{"compound": "GaAl2N3", "space_group": "P3m1", "system": "-0.75% biaxial strain in the (10-10) plane", "method": "PET-OMat-S (machine-learned potential)", "cell volume per atom [Å³ per atom]": 10.9}
{"compound": "Al3Si6N11", "space_group": "P4bm", "method": "mBJ", "calculated direct gap Eg,dir [eV]": 2.650}
{"compound": "Al2PAs", "space_group": "P3m1", "method": "PBEsol", "unit-cell parameter a [Å]": 3.933, "length of lattice vector c [Å]": 19.40, "ρ [g cm⁻³]": 3.064, "average nearest-neighbor distance [Å]": 2.399, "shortest P–neighbor distance in the first coordination shell [Å]": 2.378, "longest P–neighbour distance in the first coordination sphere [Å]": 2.394}
{"compound": "YSc2N3", "space_group": "C2/m", "system": "-1.5% uniaxial strain along [010]", "method": "PET-OMat-S (machine-learned potential)", "cell volume per atom [Å³ per atom]": 12.5}
{"compound": "CO2", "space_group": "P6_422", "method": "HSE06@PBE", "calculated direct gap Eg,dir [eV]": 8.811}
{"compound": "CoNi3Ge2Si2", "space_group": "P4mm", "system": "+1.6% uniaxial strain along [001]", "method": "PBEsol", "calculated VBM–CBM gap [eV]": 0.00}
{"compound": "WMo3O12", "system": "2D sheet", "method": "PBE", "remark": "doubtful", "VBM depth below vacuum [eV]": 8.11}
{"compound": "A15 V3Ga", "space_group": "Pm-3n", "system": "+2.25% uniaxial strain along [001]", "method": "PBE", "ρ [g cm⁻³]": 6.697, "average nearest-neighbor distance [Å]": 2.431, "shortest V–neighbor distance in the first coordination shell [Å]": 2.303, "longest V–neighbour distance in the first coordination sphere [Å]": 2.996, "avg. transverse strain εT [%]": -0.808, "observed": "unstrained V3Ga (Pm-3n): density 6.64 g/cm³ (x-ray lattice parameters)"}
{"compound": "InBGaAl2As5", "space_group": "R3m", "method": "optB88-vdW", "remark": "doubtful: it includes the strain energy of another functional's geometry", "enthalpy of formation [eV atom⁻¹]": -0.18}
{"compound": "CdSiAs2", "space_group": "P3m1", "system": "at 2 GPa", "method": "PET-MAD-S 1.6 (machine-learned potential)", "cell volume per atom [Å³ per atom]": 24.1}
{"compound": "InAlN2", "space_group": "R3m", "system": "on the lattice of InGaN2", "method": "MS2", "hole effective mass mh* harmonically averaged over directions [mₑ]": 0.306}
{"compound": "CdMnTi2O6", "space_group": "R3", "method": "LDA", "magnetization M [μB per atom]": 0.50}
{"compound": "Sc2GaAlO6", "space_group": "Cm", "system": "on the lattice of In2GaAlO6", "method": "B3LYP", "calculated direct gap Eg,dir [eV]": 4.835}
{"compound": "InBPAs", "space_group": "P3m1", "method": "PET-MAD-S 1.6 (machine-learned potential)", "remark": "without LO-TO splitting", "highest phonon wavenumber at q = 0 (without LO–TO splitting) [1/cm]": 687}
{"compound": "LiBiO3", "space_group": "R-3c", "system": "-3% biaxial strain in the (0001) plane", "method": "SCAN", "remark": "doubtful", "hole effective mass mh* harmonically averaged over directions [mₑ]": 2.595}
{"compound": "Sn3GeSSe7", "system": "2D sheet", "method": "PW91", "CBM depth below vacuum [eV]": 5.54}